{"compound": "BaZn₃In", "space_group": "No. 107", "method": "PBEsol+SOC", "electronic density of states near the Fermi level (within about 0.2 eV) [states/eV per atom]": 0.616}
{"compound": "LaIrSi", "space_group": "No. 129", "method": "r2SCAN", "formation energy per atom [eV per atom]": -1.03}
{"compound": "Cd2MgTe3", "space_group": "Imm2", "method": "PBEsol", "remark": "without LO-TO splitting", "highest optical phonon frequency at Γ [cm-1]": 248}
{"compound": "Mg₂SnGeSe₆", "space_group": "No. 146", "method": "PET-OMAD-S (machine-learned potential)", "remark": "without LO-TO splitting", "highest optical phonon frequency at Γ [cm-1]": 257}
{"compound": "Mg3HgO4", "space_group": "Pmmm", "method": "PBEsol", "arithmetic mean of the Voigt and Reuss shear moduli [GPa]": 62.30, "Hill Young's modulus EH [GPa]": 163.9, "VRH Poisson's ratio": 0.316, "longitudinal wave velocity of the polycrystalline aggregate [km/s]": 5.987, "isotropic aggregate VS [km/s]": 3.109, "Debye temperature from elastic constants [K]": 467.7}
{"compound": "NbRuIrCu", "space_group": "Pmmm", "method": "SCAN", "formation energy per atom [eV per atom]": -0.25}
{"compound": "NbPtGa", "space_group": "No. 216", "system": "uniaxially strained by +1% along [001]", "method": "PBEsol", "volume per atom [Å^3/atom]": 18.0}
{"compound": "Mg₄Zn₃O₇", "space_group": "No. 139", "method": "AM05", "mh* (harmonic average over directions) [mₑ]": 0.832}
{"compound": "Li₂BaGeO₄", "space_group": "No. 121", "method": "RPA@r2SCAN", "formation energy per atom [eV per atom]": -2.44}
{"compound": "HfCuSn", "space_group": "No. 129", "method": "HSE06", "C33 [GPa]": 159.9, "C44 [GPa]": 50.03, "VRH Poisson's ratio": 0.312, "longitudinal wave velocity of the polycrystalline aggregate [km/s]": 4.204, "isotropic aggregate VS [km/s]": 2.197, "Debye temperature from elastic constants [K]": 275.2}
{"compound": "SrNiP", "space_group": "No. 187", "system": "with the lattice vectors of SrPtP", "method": "rMS-RPBEl", "theoretical energy gap [eV]": 0.00}
{"compound": "antiperovskite Sc₃TlC", "method": "PBEsol", "remark": "without LO-TO splitting", "highest optical phonon frequency at Γ [cm-1]": 458}
{"compound": "Sn₅SSe₃Te", "space_group": "No. 160", "system": "uniaxially strained by -0.75% along [0001]", "method": "SevenNet-l3i5 (machine-learned potential)", "total energy per atom referenced to zero strain [meV/atom]": 0.071, "σ (uniaxial, tension positive) [GPa]": -0.157}
{"compound": "Ca₂LaNi", "space_group": "No. 99", "method": "LDA", "electronic density of states near the Fermi level (within about 0.2 eV) [states/eV per atom]": 0.970, "mean Fermi speed [10⁵ m/s]": 2.408}
{"compound": "Mg3Cd3Se2Te4", "space_group": "P3m1", "method": "HSE06", "volume per atom [Å^3/atom]": 32.0}
{"compound": "NbCo₂Cu", "space_group": "No. 225", "method": "HSE06", "remark": "doubtful: a missing or small moment may come from starting with too little spin, or none", "formation energy per atom [eV per atom]": 0.25}